Calculated properties

Compound; Space group; System; Theory; Remark; Result
tetragonal Al1 N2 Ti1; I4_1/amd; oxygen trapped by the nitrogen vacancy, O next to 3 Al and 3 Ti, including the vacancy's formation, O taken from O2 gas, removed N referred to the pure element; r²SCAN+rVV10 on rescaled r²SCAN geometries; not checked against measurements; "solution energy without ZPE correction -1.70 eV; energy of dissolution (r2SCAN ZPVE included) -1.67 eV"
cleavage of the Al–N(CH3)2 bond in Al(N(CH3)2)(acac)* to form Al(acac)* and N(CH3)2* on Al/Ni-terminated NiAl(110); -; acac: acetylacetonate; harmonic transition-state theory on r²SCAN+rVV10//rev-vdW-DF2; the same calculation in rev-vdW-DF2 missed its lab check on barriers; "log10 of the forward rate constant in s⁻¹ at 200 °C 0.5; log10 of the forward rate constant in s⁻¹ at 300 °C 2.8; log10 of the forward rate constant in s⁻¹ at 400 °C 4.4; log10(k_rev/s⁻¹) at 300 °C, per site at unit coverages 11.2"
antipolar Pbca polymorph of Hf0.5Zr0.5O2 co-substituted with aluminum (6.25% of metal sites) and yttrium (6.25% of metal sites) and compensated by oxygen vacancies (3.12% of oxygen sites); -; fully relaxed, single Hf14Zr14Al2Y2O62 SQS; HSE06 on r²SCAN+rVV10 geometries; not checked against measurements; energy referenced to the polar Pca21 structure -10.7 meV per formula unit
amorphous 2:1:1 indium-gallium-zinc oxide; -; "O atom (bonded to 2 In and 1 Zn; 3.95 Å from the defect) at an O vacancy holding one H (charge -1; as H on metal; the missing O was bonded to 1 In, 1 Ga and 1 Zn; nearest metals In at 2.2 Å, In at 2.6 Å, Ga at 3.3 Å, Zn at 3.6 Å and Ga at 3.8 Å)"; DFT-r2SCAN; "not checked against measurements; a learned potential made the glass; it may ionize in a larger cell; metals trap two of the electrons, and in HSE06 such forms are almost never as stable as charge +1; includes a lasting rearrangement of the glass; without the cell's charged background, about 0.2 eV higher per unit of positive charge; with the core hole its sign may differ"; "initial-state oxygen 1s core-electron binding energy minus its mean value in the film without defects -0.20 eV; O 1s binding energy shift without final-state effects, relative to the same atom in the absence of the defect 0.02 eV"
clean InP(110); -; reaction Ga (adatom) + In (top layer) → Ga (top layer) + In (adatom) (an adatom's exchange into the top layer), 1.47 nm² cell; transition-state theory on r²SCAN+rVV10; not checked against measurements; "base-10 logarithm of the barrier-crossing rate constant in s⁻¹ at 400 °C 4.6; base-10 logarithm of the barrier-crossing rate constant in s⁻¹ at 550 °C 6.0; base-10 logarithm of the barrier-crossing rate constant in s⁻¹ at 700 °C 7.0"
fluorinated monoclinic HfO2(001), with 7.6 bridging F per nm²; -; recoil ejection of F from the surface, kick 25° from the outward normal at a random open azimuth to the F atom, which has 2 F-Hf bonds to the surface and is outermost, 1.06 nm² cell at 0 K; r²SCAN molecular dynamics; "not checked against measurements; the fragment may still share charge with the slab where its flight was stopped"; "energy threshold for recoil-induced ejection (E_thr) 9.57 eV; recoil threshold energy normalised by the frozen-atom removal energy 1.30"
amorphous 1:1:2 indium-gallium-zinc oxide; -; "O atom (bonded to 1 Ga and 2 Zn; 2.15 Å from the defect) at interstitial H (charge -1; as a hydroxyl; nearest metals Zn at 2.3 Å, Zn at 2.4 Å, In at 2.5 Å, Zn at 2.8 Å and Zn at 3.1 Å)"; DFT-r2SCAN; "such values missed their lab check; a learned potential made the glass; metals trap two of the electrons, and in HSE06 such forms are almost never as stable as charge +1"; "¹⁷O quadrupole coupling constant (C_Q) 3.98 MHz; electric-field-gradient (EFG) asymmetry η 0.48"
hydroxylated β-Ga2O3(010) (5.8 terminal and 5.8 bridging OH/nm²) after adsorption of 1.5 HCl/nm²; -; surface area of 1.37 nm² per cell; r²SCAN+rVV10; -; no. of broken back bonds (whole cell) 0.0
aqueous oxidation of the Si-H bond of Si(SiH3)3-H (a cluster model of silicon) by H2O2 with NH3; -; 3 extra explicit H2O, preassociated etchant at 1 mol/L, multistep oxidation; r²SCAN-D4/SMD//B3LYP-D4; this method missed its lab check; "Δ‡G at 25 °C (greatest increase from the reactants or any preceding local minimum) 76.9 kJ/mol; per-bond log10 TST rate (rate in s⁻¹) for 1 M preassociated etchant at T = 25 °C -0.7"
amorphous 1:4:1 indium-gallium-zinc oxide; -; "In atom (neighbours O at 2.06, 2.11, 2.14, 2.20 and 2.24 Å; nearest metal Zn at 2.94 Å; 4.86 Å from the defect) at an O vacancy (charge +1; the missing O was bonded to 1 In and 2 Ga; nearest metals Ga at 1.5 Å, Ga at 1.8 Å, In at 2.2 Å, Ga at 3.4 Å and In at 3.4 Å)"; DFT-r2SCAN; "a learned potential made the glass; this form is never the stable one in HSE06"; "integrated s spin density within the atom's PAW sphere 0.002 electrons; atomic p spin population (PAW sphere) 0.001 electrons; local d spin magnetization in the PAW sphere 0.001 electrons"
bare (111)-oriented copper surface; -; ordered monolayer of the phosphonic acid C12H11O3P (R-PO(OH)2 → RPO3H* + ½ H2, R = biphenyl-4-yl), 4.55 molecules per square nanometre, with 2 in the computational cell; rev-vdW-DF2; not checked against measurements; "average reaction energy per adsorbate (uncoated surface and gas as reference, negative = favourable) -1.86 eV; SAM formation energy per area vs the unfunctionalized surface and gas-phase precursor (favorable when negative) -8.5 eV/nm²; bare-surface work function Φ0 5.07 eV"
amorphous indium gallium oxide with an atomic In:Ga ratio of 1:5; -; "Ga atom (neighbours O at 1.90, 1.91, 1.99, 2.00 and 2.07 Å; nearest metal Ga at 3.05 Å; 4.89 Å from the defect) at an O vacancy (charge +1; the missing O was bonded to 3 Ga; nearest metals Ga at 1.2 Å, Ga at 1.8 Å, Ga at 3.3 Å, Ga at 3.6 Å and Ga at 3.6 Å)"; LAK on r²SCAN geometries; "a learned potential made the glass; this form is never the stable one in HSE06"; "integrated s spin density within the atom's PAW sphere 0.005 electrons; atomic p spin population (PAW sphere) 0.003 electrons; local d spin magnetization in the PAW sphere 0.000 electrons"
orthorhombic Ni2 Si1; Pnma; free-standing [010] NW (diameter 0.57 nm), one 9-atom Ni6Si3 unit per period, alternative magnetic configuration with atomic moments totaling 0.32 μB, the largest 0.17 μB; DFT-r2SCAN; -; energy difference E − ENM per 9-atom cell 0.00 eV
gas-phase dissociative ionization e⁻ + PHMe → PH⁺ + CH3 + 2 e⁻; -; -; CCSD(T)//ωB97X-D3(BJ); not checked against measurements; 0 K thermochemical limit for the reaction 12.92 eV
TaNBr2* → TaNBr* + Br* on the N-terminated ε-TaN(10-11) surface; -; -; RPBE//rev-vdW-DF2; this method puts whole depositions too far uphill; ΔEr (each adsorbed species calculated separately) -0.14 eV
hydroxylated α-cristobalite SiO2(101) (single silanols, 4.9 OH/nm²); -; "band of the O-H stretch of weakly hydrogen-bonded OH bonded to Si (the higher in wavenumber of 2 such; one mode per cell) at the reacting site after the step Hf-O-H* + ZrCl4 → Hf-O-ZrCl3* + HCl (earlier: HfCl4 binds at O-H and loses Cl as HCl, then H2O replaces the grafted group's Cl with OH, releasing HCl (three times)), in-plane cell area of 1.6 nm²"; DFT-PBEsol; "not checked against measurements; the product may have lower forms; rough, from few k-points"; IR intensity per cell summed over both in-plane directions 500 km/mol
Ti on Mo's site beside O on S's site in free-standing monolayer 2H-MoS2; -; -; DFT-HSE06; not checked against measurements; pairing energy for neutral pair from neutral constituents (positive if bound) 0.44 eV
reaction IrO(chd)* → Ir(chd)* + O* on Ir(211); -; chd: 1,3-cyclohexadiene; harmonic transition-state theory on RPBE//rev-vdW-DF2; the saddle has no imaginary mode on a rigid slab; "log10 of the forward rate constant in s⁻¹ at 200 °C 8.7; log10 of the forward rate constant in s⁻¹ at 300 °C 9.4; log10 of the forward rate constant in s⁻¹ at 400 °C 9.9; log10(k_rev/s⁻¹) at 300 °C, per site at unit coverages 0.1"
HfF4 (amorphous); -; reaction Hf* + 4 F* + 4 HBr(g) → Hf vacancy + HfBr4(g) + 4 HF(g) at a top Hf atom (originally bonded to 6 F), surface area of 1.39 nm² per cell; RPBE//r²SCAN+rVV10; "r2SCAN+rVV10 missed its lab check on which materials etch; one site of one small amorphous model"; total reaction energy per atom removed 1.64 eV
SiHOH* dissociation into OH* and SiH* on Mo(110); -; -; r²SCAN+rVV10//rev-vdW-DF2; not checked against measurements; ΔEr (each adsorbed species calculated separately) -0.35 eV
pseudomorphic Os on clean TaC(100); -; -; RPBE; the same calculation in r2SCAN+rVV10 missed its lab check on wetting; "layer 1 addition energy per atom, relative to the equilibrium bulk metal (negative: wets) 1.70 eV; energy per atom to add ML 2, referenced to strain-free bulk metal 0.41 eV; energy per atom to add ML 3, referenced to strain-free bulk metal 0.72 eV; surface energy change Δγ at 1 ML, with the film metal referenced to its bulk 2.75 J/m^2; cohesive energy per atom of the first monolayer on the substrate, including film–substrate bonding, vs. free atoms (positive = bound) 5.89 eV"
clean Si-terminated MoSi2(001) surface (C11b); -; (Mo) subsurface layer 1.29 Å below the top layer as cut, p(1×1) cell; LAK + Boltzmann transport; the same calculation in r2SCAN missed its lab check on pure metals; "diffuse scattering fraction 1 - p (0 for specular scattering) 0.000; surface-scattering contribution to the resistivity–thickness product per surface, thick-film limit 0.01 μΩ cm nm; pre-relaxation diffuseness 1 - p of electron scattering (0 if perfectly specular) 0.000; thickness-normalised excess resistivity Δρ·d for one surface of a thick film, 100% diffuse scattering 67.60 μΩ cm nm"
interstitial H in a TiN(001)/a-SiO2/TiN(001) stack with an excess of 1.7 O per nm²; -; electrode side of interface 1, 3.2 Å from the interface, 8.6×10¹³ /cm²; DFT-HSE06; one site in one model; charge state of the H atom by Bader charge partitioning -0.40 e
slab model of the orthorhombic Pca21 ZrO2 (110) surface (free-standing, 8 cation layers); -; top and bottom surfaces each losing 2 O per 37 Å² cell and gaining 2 F per O lost, polar direction c; r²SCAN+rVV10; not checked against measurements; "surface energy per unit area (mean of both faces, relative to the crystal and free HF and H2O at 0 K) -0.4 J/m^2; formation energy relative to bulk monoclinic P21/c and gas-phase HF and H2O at 0 K -77.4 meV per cation; bulk energy of the parent phase with respect to monoclinic P21/c bulk 34.8 meV per cation; reaction energy relative to the bare film per O replaced by 2 F, consuming HF and releasing H2O (negative if favorable) -2.635 eV; unsigned vacuum potential jump ΔV_vac between opposite faces 0.00 eV; ionisation energy change ΔIE from the bare film (bulk band-edge reference, two-face average) 3.38 eV"
gas-phase reaction BMe3 + NH3 → BMe2(NH2) + CH4; -; -; transition-state theory on r²SCAN-D4//PBE0-D3(BJ); "not checked against measurements; the barrier from the reactants' complex may be much higher"; "log10 of the pseudo-first-order rate constant in s⁻¹ at 100 Pa of co-reactant and 200 °C -7.6; log10 of the pseudo-first-order rate constant in s⁻¹ at 100 Pa of co-reactant and 300 °C -5.9; log10 of the pseudo-first-order rate constant in s⁻¹ at 100 Pa of co-reactant and 400 °C -4.6"
orthorhombic Si1 Ti1; Pnma; N diffusing interstitially, fastest diffusion direction [010], 1 bar N2, dilute limit assumed, compound formation neglected; r²SCAN + harmonic transition-state theory; not checked against measurements; "log₁₀[Φ/(atoms m⁻¹ s⁻¹)] at 100 °C -2.5; log₁₀[Φ/(atoms m⁻¹ s⁻¹)] at 400 °C 6.6; log₁₀[Φ/(atoms m⁻¹ s⁻¹)] at 800 °C 10.9"
amorphous indium gallium oxide with an atomic In:Ga ratio of 3:1; -; "H atom (neighbours Ga at 1.59 Å (which has 3 O); nearest O at 2.67 and 2.70 Å) at an O vacancy holding one H (charge +1; as H on metal; the missing O was bonded to 3 In and 1 Ga; nearest metals Ga at 1.8 Å, In at 2.3 Å, In at 2.4 Å, In at 2.8 Å and In at 3.7 Å)"; LAK on r²SCAN geometries; "such values missed their lab check, which had only other elements; a learned potential made the glass"; "²H quadrupolar coupling constant (C_Q) 0.076 MHz; electric-field-gradient (EFG) asymmetry η 0.05"
amorphous Si3N4 with 4.3 NH2 and 4.3 NH per nm², carrying the product of N-H* + Ru(EtCp)(dmpd) → N-Ru(EtCp)* + Hdmpd; -; reaction Ru(EtCp)* + H2 → RuH* + EtCpH, A = 1.16 nm² per cell; r²SCAN+rVV10; "its edge-sharing tetrahedra may be unusually reactive; one patch of a glass that a learned potential made; the precursor's own reaction is doubtful; the reference surface relaxed to a lower form; the slab has a lower form; the surface rearranged as it relaxed"; interatomic distance across the newly formed Ru–H bond in the relaxed product 1.55 Å
reactant complex of the gas-phase addition MoO2(acac)2 + H2O → MoO(acac)2(OH)2; -; "singlet; acac: acetylacetonate"; PW6B95-D3(BJ)//ωB97X-D3(BJ); not checked against measurements; H_rel (298 K, separated reactants as zero) -28.1 kJ/mol
an isolated pair of neutral Xe and Lu atoms; -; lowest electronic state found, the interaction energy over the bare nuclei's repulsion; scalar-relativistic r²SCAN; not checked against measurements; "screening function at an interatomic distance of 2.6 Å 5.65e-05; screening function at an interatomic distance of 2.8 Å 3.2e-05; screening function at an interatomic distance of 3 Å 1.82e-05; screening function at an interatomic distance of 3.25 Å 8.81e-06; screening function at an interatomic distance of 3.5 Å 3.88e-06; screening function at an interatomic distance of 3.75 Å 1.19e-06"
gaseous VO(OH); -; name: hydroxooxovanadium; ωB97X-D3(BJ); -; "ω_harm (mode 1 of 6, numbered by increasing wavenumber) 104 cm-1; ω_harm (mode 2 of 6, numbered by increasing wavenumber) 419 cm-1; ω_harm (mode 3 of 6, numbered by increasing wavenumber) 441 cm-1; ω_harm (mode 4 of 6, numbered by increasing wavenumber) 694 cm-1; ω_harm (mode 5 of 6, numbered by increasing wavenumber) 1078 cm-1; ω_harm (mode 6 of 6, numbered by increasing wavenumber) 4004 cm-1"
SiO2/4H-SiC structure (polar faces) after nitridation; -; "Si atom (bonded to 1 H at 1.75 Å and 3 C at 1.82 to 1.86 Å; bonded to the added H; 6.0 Å into the 4H-SiC from the interface at the Si face (0001) of 4H-SiC) at interstitial H (charge +1; 4.5 Å into the 4H-SiC from the interface at the Si face (0001) of 4H-SiC) in a stack"; DFT-HSE06; one small model of the interface; IAO-derived net atomic charge q(Si) in the ground state 1.11 e